DFT results

Compound; Symmetry; Case; Functional; Remark; Isotropic ¹⁹F hyperfine coupling constant [MHz]; b(¹⁹F) in A∥ = a + 2b [MHz]
alpha-Al2O3; -; hydrogen–fluorine complex (H_{i}–F_{O}), charge -1, spin 1/2, about C1 symmetry, nucleus: F with 2 Al at 1.82 to 1.95 Å and 1 H at 2.00 Å, part of the defect, 2.87 Å from the atom with the most spin; r2SCAN on HSE06 geometries; "this charge is never the stable one; in a test radical the isotropic part was over 25% off the all-electron value"; 349; 88.4
4H-SiC; P63mc; F on C's site next to N on C's site, 4H polytype, charge +1, spin 1/2, on the hexagonal site of C and the quasi-cubic site of C, about C1 symmetry, nucleus: F with 1 Si at 1.61 Å, part of the defect, 2.24 Å from the atom with the most spin; HSE06; "this charge is never the stable one; in a test radical the isotropic part was over 25% off the all-electron value"; 233; 45.7
monoclinic HfO2; P2_1/c, No. 14; hydrogen–fluorine complex (H_{i}–F_{O}), charge +1, spin 1/2, on the O site with 3 Hf at a mean 2.08 Å, about C1 symmetry, nucleus: F with 3 Hf at 2.15 to 2.26 Å and 1 O at 2.47 Å, part of the defect, 3.9 Å from the atom with the most spin; HSE06; "this charge is never the stable one; in a test radical the isotropic part was over 25% off the all-electron value"; -0.34; 0.69
α-quartz SiO2; P3_221, No. 154; hydrogen–fluorine complex (H_{i}–F_{i}), charge +1, spin 1/2, about C1 symmetry, nucleus: F with 1 Si at 1.63 Å, part of the defect, 2.08 Å from the atom with the most spin; r2SCAN on HSE06 geometries; "HSE06, which gave the structure, may spread the hole too far; in a test radical the isotropic part was over 25% off the all-electron value"; 236; 297
ZnGaInO4; P2/m, No. 10; fluorine–fluorine complex (F_{i}–F_{O}), Ga and Zn ordered in rows, charge +2, spin 1, on the O site with 2 Ga and 2 Zn at a mean 1.99 Å, about C1 symmetry, nucleus: F with 1 Ga at 1.84 Å, part of the defect, 5.86 Å from the atom with the most spin; PBEsol on HSE06 geometries; "the defect's images may have set the spin's place; in a test radical the isotropic part was over 25% off the all-electron value"; -0.27; -1.21
Si; -; fluorine–platinum complex (F_{i}–Pt_{Si}), charge 0, spin 1/2, about Cs symmetry, nucleus: F with 2 Si at 1.72 to 1.85 Å, part of the defect, 3.04 Å from the atom with the most spin; HSE06; "sensitive to the k-mesh; rough, as it's sensitive to the k-mesh; in a test radical the isotropic part was over 25% off the all-electron value"; -24.3; 0.47
β-Ga2O3; C2/m; F on O's site next to a vacancy of Ga, charge 0, spin 1, on the Ga site with 4 O at a mean 1.84 Å and the O site with 3 Ga at a mean 1.91 Å, about C1 symmetry, nucleus: F with 2 Ga at 1.95 to 1.97 Å, part of the defect, 6.33 Å from the atom with the most spin; PBEsol on HSE06 geometries; in a test radical the isotropic part was over 25% off the all-electron value; -0.11; 1.10
wurtzite GaN; P63mc; vacancy of Ga next to interstitial F, charge -1, spin 1/2, about C1 symmetry, nucleus: F with 1 N at 1.44 Å, part of the defect, 2.51 Å from the atom with the most spin; HSE06; in a test radical the isotropic part was over 25% off the all-electron value; 80.5; 36.3